First-principles data

According to PBE, Y2MnRh3 in R-3m has an average volume per atom of 17.8 Å³ per atom.